Within r2SCAN+rVV10, the short-circuited Pt/PbTiO₃/Pt heterostructure (tetragonal P4mm film, all layers (001)-oriented) (25 cation planes thick, ending in PbO, fcc Pt strained to fit the film, abrupt single-domain model, planes counted from the interface that the polarization points away from) (remark: not checked against measurements) is found to have a density of states at the Fermi level in cation plane 25 of 0.065 per eV per cation.